{"compound": "VAu2", "space_group": "I4/mmm", "method": "HSE", "remark": "not the ground state", "lowest Γ-point phonon frequency excluding acoustic modes (imaginary reported as negative) [1/cm]": 104.8}
{"compound": "NaAg3ZrS4", "space_group": "P-43m", "method": "AK13", "harmonic mean of the directional hole effective masses [m_e]": 1.054}
{"compound": "Al2In3SbAs4", "space_group": "No. 160", "method": "GGA-PBEsol", "lowest Γ-point phonon frequency excluding acoustic modes (imaginary reported as negative) [1/cm]": 27.25, "lattice thermal conductivity at 300 K, averaged over x, y and z [W/m-K]": 7.521, "phonon thermal conductivity κ_ph in the plane normal to c at 300 K [W/m-K]": 9.447, "orientation-averaged phonon thermal conductivity at 300 K for isotopically pure material [W/m-K]": 7.529}
{"compound": "Ga5PBi2Sb2", "space_group": "No. 160", "method": "PET-OMAD-S (machine-learned potential)", "bulk modulus [GPa]": 48}
{"compound": "PdTl2Cl3Br", "space_group": "No. 38", "method": "MACE-MPA-0 (machine-learned potential)", "lowest Γ-point phonon frequency excluding acoustic modes (imaginary reported as negative) [1/cm]": 19.56}
{"compound": "Cs4Au2PBi", "space_group": "No. 38", "method": "r2SCAN+D3(BJ)-ATM", "harmonic mean of the directional hole effective masses [m_e]": 1.067}
{"compound": "BaSrCaB2O6", "space_group": "Cm", "method": "GGA-PBEsol", "static dielectric constant κ": 13.1}
{"compound": "AgPdSrBa", "space_group": "No. 216", "method": "DFT-LDA", "average DOS within approximately ±0.2 eV of the Fermi level [states/eV per atom]": 0.532, "average Fermi velocity [10⁵ m/s]": 5.582}
{"compound": "Hf4AlAsN2", "space_group": "P-6m2", "method": "SCAN", "E_f [eV per atom]": -1.28}
{"compound": "GeSeSO8", "space_group": "Cm", "method": "rVV10", "E_f [eV per atom]": -0.97}
{"compound": "TiCsO6I", "space_group": "No. 149", "method": "GGA-PBEsol", "E_f [eV per atom]": -1.64}
{"compound": "Be2CdS2Se", "space_group": "No. 44", "system": "-1.6% axial strain in the [100] direction", "method": "GGA-PBEsol", "remark": "without LO-TO splitting", "ω_max(Γ) [1/cm]": 565}